First-principles data

According to rev-vdW-DF2, Tb2(CN2)3 (C2/m) (remark: 4f moments left out) has a total magnetic moment per atom of 0.0 μ_B/atom.
According to optB86b-vdW, rhombohedral PtS (platinum(II) sulfide) (R3̄m, No. 166) has a total magnetic moment per atom of 0.0 μ_B/atom.
At the r2SCAN+rVV10 level, Hf2Sb3Te (P21/m) shows a total magnetic moment per atom of 0.0 μ_B/atom.
At the r2SCAN+rVV10 level, tetragonal silver copper titanium sulfide Ag₂Cu₂TiS₄ (I4̄2m, No. 121) shows a total magnetic moment per atom of 0.0 μ_B/atom.
At the r2SCAN+U+rVV10 level, scheelite-type europium(II) molybdate shows a total magnetic moment per atom of 1.2 μ_B/atom.
According to DFT-HSE06, monoclinic yttrium aluminum nitride YAl₇N₈ (Cm, No. 8) has a total magnetic moment per atom of 0.0 μ_B/atom.
At the r2SCAN+rVV10 level, tetragonal magnesium manganese sulfide Mg₄MnS₅ (I4̄, No. 82) shows a total magnetic moment per atom of 0.0 μ_B/atom.
At the DFT-r2SCAN level, monoclinic strontium magnesium cobalt nitride SrMgCoN₂ (C2/m, No. 12) shows a total magnetic moment per atom of 0.0 μ_B/atom.
According to r2SCAN+rVV10, monoclinic Cs₂GeSe₃ (C2/m, No. 12) has a total magnetic moment per atom of 0.0 μ_B/atom.
At the r2SCAN+rVV10 level, monoclinic LaSeBr (P2₁/c, No. 14) shows a total magnetic moment per atom of 0.0 μ_B/atom.
At the DFT-r2SCAN level, orthorhombic La₂ThB₂N₄ (Immm, No. 71) shows a total magnetic moment per atom of 0.0 μ_B/atom.
At the DFT-r2SCAN level, triclinic manganese protactinium oxide Mn₃PaO₆ (P1, No. 1) (remark: the magnetic order is undecided) shows a total magnetic moment per atom of 0.6 μ_B/atom.
At the DFT-PBEsol level, tetragonal barium palladium silicide BaPdSi₃ (I4mm, No. 107) shows a total magnetic moment per atom of 0.0 μ_B/atom.
At the DFT-HSE06 level, Ag2InGaO4 (P2/m) shows a total magnetic moment per atom of 0.0 μ_B/atom.
At the HSEsol level, tetragonal mercury beryllium selenide Hg₃BeSe₄ (I4̄2m, No. 121) shows a total magnetic moment per atom of 0.0 μ_B/atom.
At the r2SCAN+rVV10 level, CaBe2P2 (P-3m1) shows a total magnetic moment per atom of 0.0 μ_B/atom.